DFT results

Calculations on GaAl4BP6 [Cm] with r2SCAN yield a volume of 18.9 Å³/atom.
Calculations on Ir4SiGe [Pmn21] with PBEsol yield a volume of 13.7 Å³/atom.
Calculations on Sr2ZnAsBi [Cmc21] with r2SCAN yield a volume of 31.1 Å³/atom.
With r2SCAN, we obtain for Hf2ZrNi2Pd2As4 [Fmm2] a volume of 18.7 Å³/atom.